DFT results

Formula	Case	Functional	Remark	Quadrupole coupling C_Q of ¹⁷O [MHz]
InGaZnO4 (amorphous, low density, 5.53 g/cm³)	O atom (bonded to 1 In, 1 Ga and 2 Zn at 1.83 to 2.19 Å), defect-free, quenched sample 8	r2SCAN with semicore states	such values missed their lab check; a learned potential made the glass	-2.27